Computed values

Formula; Case; Functional; Remark; Result; experiment
cubic NdCd (100)/orthorhombic Cs2S (100); -; r2SCAN+rVV10 with HSE06 band edges; "this method failed a lab check: a barrier's change between two metals on one substrate; 4f levels left out"; "E_c − E_F at the interface 0.40 eV; E_F − E_v at the interface 2.81 eV"; -
Ca5Au2/Si (001) contact; -; r2SCAN with HSE06 band edges; this method failed its lab check; "E_c − E_F at the interface 0.27 eV; E_F − E_v at the interface 0.84 eV"; -
cubic YB12 (110)/rhombohedral ZnPdF6 (01-12); -; r2SCAN+rVV10 with HSE06 band edges; this method failed a lab check: a barrier's change between two metals on one substrate; "E_c − E_F at the interface 0.75 eV; E_F − E_v at the interface 3.16 eV"; -
cubic NiSi2 (111)/orthorhombic ThS2 (001); -; r2SCAN+rVV10 with HSE06 band edges; this method failed a lab check: a barrier's change between two metals on one substrate; "E_c − E_F at the interface 0.28 eV; E_F − E_v at the interface 1.37 eV"; -
cubic TmTl (100)/cubic ZnAl2O4 (100); -; r2SCAN+rVV10 with HSE06 band edges; "this method failed a lab check: a barrier's change between two metals on one substrate; 4f levels left out"; "E_c − E_F at the interface 1.93 eV; E_F − E_v at the interface 4.11 eV"; -
Lu3Si5/Si (001) contact, with segregated Pt; -; r2SCAN with HSE06 band edges; this method failed its lab check; "E_c − E_F at the interface 0.05 eV; E_F − E_v at the interface 1.07 eV"; -
W2B/InGaAs2 (001) contact; -; r2SCAN with HSE06 band edges; this method failed its lab check; "E_c − E_F at the interface 0.01 eV; E_F − E_v at the interface 0.51 eV"; -
Nb2O5–Ga2AsP interface; -; r2SCAN with hybrid band edges; "a learned potential made the glass; this method failed its lab check"; "ΔE_c (insulator relative to the semiconductor) 0.111 eV; ΔE_v (semiconductor relative to the insulator) 3.342 eV"; -
Mo (110) bonded to Pb-terminated PbTiO3 (100); -; r2SCAN+rVV10 with HSE06 band edges; -; E_c − E_F at the interface 0.67 eV; -
trigonal PtSe2 (0001)/tetragonal ZnSiAs2 (110); -; r2SCAN+rVV10 with HSE06 band edges; this method failed a lab check: a barrier's change between two metals on one substrate; "E_c − E_F at the interface 1.15 eV; E_F − E_v at the interface 0.54 eV"; -
HfN/CdS (0001) contact; -; r2SCAN with HSE06 band edges; "this method failed a lab check: a barrier's change between two contacts on one III–V crystal; this method failed a lab check: a barrier's change between two nitrides or other such compounds on Si or Ge"; "E_c − E_F at the interface 0.11 eV; E_F − E_v at the interface 2.05 eV"; -
tetragonal Ni3P (110)/cubic BaZrO3 (100); -; r2SCAN+rVV10 with HSE06 band edges; this method failed a lab check: a barrier's change between two metals on one substrate; "E_c − E_F at the interface 1.46 eV; E_F − E_v at the interface 3.22 eV"; -
MoSi2/Si (111) contact, with segregated Zr; -; r2SCAN with HSE06 band edges; this method failed its lab check; "E_c − E_F at the interface 0.63 eV; E_F − E_v at the interface 0.49 eV"; -
GdB6/3C-SiC (110) contact; -; r2SCAN with HSE06 band edges; "this method failed its lab check; 4f levels left out"; "E_c − E_F at the interface 0.46 eV; E_F − E_v at the interface 1.76 eV"; -
HfC on InAlAs2(001); -; r2SCAN with HSE06 band edges; "this method failed a lab check: a barrier's change between two contacts on one III–V crystal; this method failed a lab check: a barrier's change between two nitrides or other such compounds on Si or Ge"; "E_c − E_F at the interface 0.39 eV; E_F − E_v at the interface 0.97 eV"; -
Zr2Si/CdSe (0001) contact; -; r2SCAN with HSE06 band edges; this method failed its lab check; "E_c − E_F at the interface -0.51 eV; E_F − E_v at the interface 1.93 eV"; -
1L WS2 contacted by 1T-TaS2; -; r2SCAN+rVV10 with HSE06 band edges; this method failed a lab check: a barrier's change between two contacts, against spectra; "E_c − E_F at the interface 1.402 eV; E_F − E_v at the interface 0.665 eV"; -
Re(0001) on HfO2(111) (baddeleyite structure); -; r2SCAN+rVV10 with HSE06 band edges; -; E_c − E_F at the interface 1.98 eV; -
Si-site Al at the interface of TiSi2(111) (C54 structure) with silicon (001); 1.12×10¹⁴ cm⁻²; r2SCAN; "an idealized interface; this method failed its lab check"; "electron Schottky barrier height 0.37 eV; hole Schottky barrier height 0.41 eV"; -
cubic Ag (111)/rhombohedral AlF3 (01-12); -; r2SCAN+rVV10 with HSE06 band edges; this method failed a lab check: a barrier's change between two metals on one substrate; "E_c − E_F at the interface 1.87 eV; E_F − E_v at the interface 8.87 eV"; -
Si(111)/TiSi(001) heterointerface with Ge atoms occupying Si sites; 1.95×10¹⁴ cm⁻²; HSE06; "an idealized interface; the same calculation in r2SCAN failed its lab check"; "electron Schottky barrier height 0.34 eV; hole Schottky barrier height 0.81 eV"; -
TiN (001) bonded to polar orthorhombic hafnia-structured ZrO2 (210); -; r2SCAN+rVV10 with HSE06 band edges; -; E_c − E_F at the interface 1.24 eV; TiN on ZrO2: Schottky barrier for electrons 2 eV (film, in ZrO2/SrO/ZrO2 capacitor stack, approximate, internal photoemission)
hexagonal Pt2Ge (10-11)/hexagonal InGaO3 (10-12); -; r2SCAN+rVV10 with HSE06 band edges; this method failed a lab check: a barrier's change between two metals on one substrate; "E_c − E_F at the interface 0.17 eV; E_F − E_v at the interface 3.13 eV"; -
P-3m1 Ag2F(10-10) on Fm-3m Rb2S(110); -; r2SCAN+rVV10 with HSE06 band edges; this method failed a lab check: a barrier's change between two metals on one substrate; "E_c − E_F at the interface 1.80 eV; E_F − E_v at the interface 1.16 eV"; -